Simulation summary

1. amorphous In-Ga-Zn oxide (In:Ga:Zn = 1:1:2), O atom (bonded to 1 In, 1 Ga and 1 Zn at 1.82 to 2.10 Å), defect-free, quenched sample 7: HSE06 on r2SCAN geometries (remark: such values missed their lab check; a learned potential made the glass) C_Q(¹⁷O) 4.59 MHz
2. pristine copper (111) substrate, C atom (in a molecule with no bond to the surface; bonded to 2 H and 2 C) of intact adsorbed Si(nPr)Cl3, coverage 1.14 per nm²: r2SCAN ΔSCF on r2SCAN+rVV10 geometries (remark: not checked against measurements; at best metastable, as a reacted form is lower) core-level C 1s binding-energy shift (relative to C bonded to 2 H and 2 C in gaseous Si(nPr)Cl3, after adding the adsorbate-free surface's work function) -1.13 eV, initial-state part of the C 1s shift (relative to C bonded to 2 H and 2 C in gaseous Si(nPr)Cl3, after adding the adsorbate-free surface's work function) 0.51 eV, final-state (screening) part of the C 1s shift (relative to C bonded to 2 H and 2 C in gaseous Si(nPr)Cl3, after adding the adsorbate-free surface's work function) -1.64 eV
3. orthorhombic-phase (100) Hf0.5Zr0.5O2 on top of a-SiO2, Hf atom (bonded to 6 O at 1.92 to 2.71 Å and 1 Si at 2.60 Å; 2.2 Å from the defect's centre; 1.2 Å into the orthorhombic Hf0.5Zr0.5O2 from the interface) at an O vacancy (charge -2; 0.4 Å into the orthorhombic Hf0.5Zr0.5O2 from the interface) in a stack: PBEsol ΔSCF on HSE06 geometries (remark: atoms' shifts narrowly missed their lab check; one small model of the interface; the alloy is an ordered stand-in; the frozen core made Hf's shifts 21% too large in test molecules) Hf 4f BE shift vs. the same atom without the defect -1.49 eV, Hf 4f initial-state shift referenced to the same atom without the defect -1.06 eV, final-state (screening) contribution to the Hf 4f binding energy shift relative to the same atom in the defect-free structure -0.43 eV
4. an intermediate of the gas-phase ligand exchange HfF4 + BCl3 → HfClF3 + BCl2F, singlet, with both the old and the new bonds: ωB97X-D3(BJ) Hf–F distance (bond broken in the reaction) 2.31 Å, Hf-F Mayer bond order (bond broken by the reaction) 0.25, B–Cl distance (bond broken in the reaction) 1.90 Å, B-Cl Mayer bond order (bond broken by the reaction) 0.92, r(Hf–Cl) for the bond made in the reaction 2.68 Å, bond order (Mayer) of the Hf–Cl bond formed on going from reactants to products 0.43
5. monoclinic (P21/c) ZrO2 with Ho on 12.5% of the cation sites and compensating vacancies on 3.12% of the O sites, stress-free, one quasi-random Zr28Ho4O62 cell: r2SCAN (remark: not checked against measurements; a more distorted form of the stress-free polar phase is lower) E − E_Pca2_1 -42.3 meV per formula unit
6. CHNH* → CNH* + H* step on the (001) face of Al/Cu-terminated η2-CuAl, indexed with b < c < a: harmonic transition-state theory on r2SCAN+rVV10//rev-vdW-DF2 (remark: the same calculation in rev-vdW-DF2 missed its lab check on barriers) log10(k_1/s⁻¹), forward step, T = 200 °C -3.5, log10(k_1/s⁻¹), forward step, T = 300 °C -0.6, log10(k_1/s⁻¹), forward step, T = 400 °C 1.5, log₁₀(k_−1/s⁻¹), reverse step, per site with θ = 1 for each reacting adsorbate, T = 300 °C 9.5
7. outward diffusion of H at the stepped Ir(211) surface, the most weakly bound atom of an adsorbed layer of 15.1 H atoms/nm² (11 per cell), with the others left on the surface, from its most stable site up to 2.15 Å deep to that on the surface, no tunneling: RPBE + harmonic transition-state theory on rescaled rev-vdW-DF2 geometries and vibrations (remark: not checked against measurements; a lower route may have been missed; almost no barrier, so only a formal rate) log10 k (k in s⁻¹) at 200 °C 12.6, log10 k (k in s⁻¹) at 300 °C 12.7, log10 k (k in s⁻¹) at 400 °C 12.8
8. amorphous SiO2 with 4.1 F per nm², ligand transfer F* + SOCl2 → Cl* + SOFCl, which hands Cl to a top Si atom (originally bonded to 3 O and 1 F), 1.45 nm² cell: rev-vdW-DF2//r2SCAN+rVV10 (remark: not checked against measurements; one patch of a glass that a learned potential made; the surface is metastable, as it has a lower form) reactant adsorption energy before reaction (negative means binding) -0.41 eV, ΔE (separated reactants → separated products) 0.54 eV, reaction energy before product desorption, relative to the separated reactants 0.29 eV, E_des(product) 0.25 eV
9. Y on Hf's site in a stack of monoclinic HfO2(010) between TiN(001) electrodes with 3.7 more O per nm², 2.8 Å from the electrode's outer plane at interface 1, at a site bonded to 6 O, 9.4×10¹³ per cm²: HSE06 (remark: one site in one model; only its sign was checked against measurements) electron injection barrier shift (positive = EWF increase) 0.26 eV
10. protonolysis reaction WOCl3F(g) + HCl(g) → WOCl4(g) + HF(g): PW6B95-D3(BJ)//ωB97X-D3(BJ) (remark: the same calculation in ωB97M-V missed its lab check on activation energies) activation enthalpy at 298 K relative to the separated reactants on the singlet surface 42.9 kJ/mol
11. amorphous In-Ga-Zn oxide (In:Ga:Zn = 1:3:6), O atom (bonded to 1 Ga and 3 Zn; 3.04 Å from the defect) at an O vacancy with one H 2.5 Å away (charge -1; as H on metal; the missing O was bonded to 1 Ga and 2 Zn; the metals nearest to the vacant site are Zn at 1.3 Å, Ga at 1.7 Å, Ga at 2.8 Å, Zn at 2.9 Å and Zn at 3.4 Å): r2SCAN (remark: not checked against measurements; a learned potential made the glass; metals trap two of the electrons, and in HSE06 such forms are almost never as stable as charge +1; without the cell's charged background, about 0.2 eV higher per unit of positive charge; with the core hole its sign may differ) initial-state O 1s core-level binding energy shift relative to the O average in the defect-free film 0.05 eV, initial-state O 1s core-level shift (CLS) from the same atom's binding energy in the pristine structure 0.02 eV
12. TiSi2 (Fddd), free-standing 1.24 nm thick (010) film, with a the shortest axis and c the longest, 18 atomic layers, both faces Si-terminated and cut 0.72 Å above the next Ti layer, with 4.9 F atoms/nm² adsorbed in an ordered layer on the top face: r2SCAN optimized spacing between layers 1 and 2, counted from the top surface 0.396 Å, optimized spacing between layers 2 and 3, counted from the top surface 0.989 Å, optimized spacing between layers 3 and 4, counted from the top surface 0.466 Å
13. amorphous In-Ga-Zn oxide (In:Ga:Zn = 4:1:1), O atom (bonded to 4 In at 2.07 to 2.37 Å), defect-free, quenched sample 7: HSE06 on r2SCAN geometries (remark: such values missed their lab check; a learned potential made the glass) C_Q(¹⁷O) 3.19 MHz
14. Pd/Pd(100), single adatom at a close-packed step: transition-state theory on r2SCAN+rVV10 with PBEsol's prefactor (remark: this method missed its lab check on barriers; the slab's magnetism may be an artefact) hop-over (roll-over) step-descent rate per path at 25 °C 1e-07 s⁻¹, hop-over (roll-over) step-descent rate per path at 100 °C 0.00084 s⁻¹, hop-over (roll-over) step-descent rate per path at 250 °C 24 s⁻¹, hop-over (roll-over) step-descent rate per path at 400 °C 7200 s⁻¹
15. 4H-SiC (P63mc) with V on 2.78% of the Si sites (1.3×10²¹ cm⁻³), periodic array of neutral dopants, site beside 4 C (quasi-cubic), at the undoped r2SCAN lattice, site symmetry m, no spin-orbit coupling: HSE06 on r2SCAN geometries (remark: not checked against measurements; another form is close in energy, and other methods may prefer it; other states lie between the host-like edges) calculated change in E_g with doping (host-like valence edge to host-like conduction edge) 0.012 eV, calculated energy gap between the highest occupied and lowest unoccupied bands of the doped cell on the k-point mesh 2.247 eV
16. amorphous In-Ga-Zn oxide (In:Ga:Zn = 2:1:2), Zn atom (bonded to 5 O; 3.69 Å from the defect) at an O vacancy (charge 0; the missing O was bonded to 1 Ga and 3 Zn; nearest metals Zn at 1.2 Å, Ga at 1.9 Å, Zn at 2.3 Å, Zn at 2.6 Å and Zn at 3.6 Å): LAK on r2SCAN geometries (remark: such values missed their lab check; a learned potential made the glass) C_Q(⁶⁷Zn) 4.1 MHz
17. 4H-silicon carbide (P6_3mc), W_C center, 4H polytype, hexagonal (h) C site, charge +2, W relaxed off the site, like an interstitial beside a vacancy, no free-carrier scattering, averaged over directions: PBEsol (partly with r2SCAN force constants) + T-matrix and Boltzmann transport (remark: the same calculation in r2SCAN missed its lab check on dopants that give free carriers; the defect's scattering is probably a little low; from a small supercell, whose images affect the defect strongly) κ_L at 300 K with 1 × 10¹⁷ defects/cm³ 416 W/(m·K), κ_lat(300 K) at a defect concentration of 1×10¹⁸ cm⁻³ 363 W/(m·K), phonon thermal conductivity at 300 K and a defect density of 1 × 10¹⁹ cm⁻³ 218 W/(m·K), lattice thermal conductivity at 300 K for a defect concentration of 1 × 10²⁰ cm⁻³ 78.5 W/(m·K)
18. zinc-blende GaAs (F-43m), Si on As's site next to a vacancy of As, charge -1, spin 1/2, about C1 symmetry, nucleus: Ga with 3 As at 2.50 to 2.62 Å and 1 Ga at 2.90 Å, 3.58 Å from the atom with the most spin: HSE06 (remark: this charge is never the stable one) atomic spin population (Voronoi partitioning) 0.044 electrons, site-projected net spin of s character (PAW sphere) 0.014 electrons, p-orbital spin population in the atom's PAW sphere 0.009 electrons, d-projected spin magnetization within the atom's PAW sphere 0.007 electrons
19. single Mn adatom on clean ZrN(100): r2SCAN+rVV10 (remark: this method missed its lab check on barriers; the program warned about an electronic state) lowest-barrier direction's hop activation energy 0.621 eV
20. Al(CH3) on Al/Ir-terminated IrAl(110) with 9.8 preadsorbed Al atoms/nm², 1.02 nm² cell: rev-vdW-DF2 (remark: this method missed its lab check on clean surfaces; an adsorbed state may be short-lived; the search may have missed a lower arrangement of the layer) formation energy, ΔE_form, using solid Al, CH4 gas and H2 gas as references -0.35 eV, coverage-induced change in adsorption energy from the clean surface (positive if weaker) 0.94 eV
21. ScAl7N8 (Cm), Gd on Sc's site, an ordered alloy: DD-RSH-CAM zero-phonon line energy E_ZPL for capture of an electron by the defect with charge +1 4.85 eV, Franck–Condon shift for electron capture at charge +1 0.84 eV, mean phonon energy of the q → q − 1 electron-capture transition with q = +1 71 meV, lower limit of the Huang-Rhys parameter for electron capture at q = +1 11.9, configuration-coordinate crossing-point barrier for electron capture by the +1 charge state 4.75 eV, peak photon energy emitted if electron capture by the +1 charge state is radiative 4.00 eV
22. aqueous cleavage of the Si-O bond of Si-OH at a corner of the cage Si4O6, whose other corners bear H (a cluster model of SiO2) by acid hydrolysis with H3O⁺, 3 further explicit waters, etchant at 1 mol/L, associative path: PBE0-D3(BJ)/SMD//B3LYP-D4 (remark: this method missed its lab check; probably too high, as the hydronium must stay beside the bond) Gibbs free energy of association of the separated reactants into the reactant complex at 25 °C 25.6 kJ/mol, activation free energy from the separated reactants to the first transition state (Si–O bond formation) at 25 °C 69.0 kJ/mol, free-energy difference at 25 °C (first intermediate, an adduct, minus separated reactants) 59.0 kJ/mol, TS2 free energy referenced to the free reactants (H-transfer step, T = 25 °C) 65.3 kJ/mol, free energy of intermediate 2 (an adduct) with respect to the isolated reactants at 25 °C 64.9 kJ/mol, ΔG(TS3, H transfer) vs. separated reactants at 25 °C 70.8 kJ/mol
23. corundum (alumina), nearest-neighbor V_Al–Mg_Al pair, in its lowest form at each charge: HSE06 (remark: the spin is unsure; the pair may not be bound; the supercell may bias an open shell's anisotropy; its two charges lie on unlike sites or axes; a charge isn't stable at this strain; not checked against measurements) (-1/-2) charge transition level above the VBM at +2% biaxial strain in the (001) plane 1.716 eV
24. HF2⁻ attack on a GeH2F-SiH3 cluster representing SiGe with Ge–Si bond rupture in aqueous medium, 3 further explicit waters, etchant at 1 mol/L, associative path: DLPNO-CCSD(T)/CBS//B3LYP-D4 plus ωB97M-V/SMD solvation (remark: this method missed its lab check; the change with temperature is unreliable; rough, as its top isn't a saddle; ωB97M-V's barriers for Ge and SiGe are far above those from measured etch rates) log10(k_Eyring/s⁻¹) per bond at 80 °C with 1 mol/L etchant -12.5